DFT results

1. Ba3Ag2AuBi3 (space group P63/mmc): r2SCAN meta-GGA E_form -0.84 eV per atom
2. MoKrI3 (space group P63/mmc): r2SCAN+rVV10 volumetric mass density 4.91 g/cm3, energy above the convex hull of competing phases 10 meV atom⁻¹, crystal binding energy relative to isolated atoms 2.39 eV per atom
3. Ta3As2Te2 (space group No. 166): r2SCAN+rVV10 magnetic moment 0.00 μB/atom
4. AlSi2O5(OH) (space group No. 1): r2SCAN+D4 computed E_gap 5.84 eV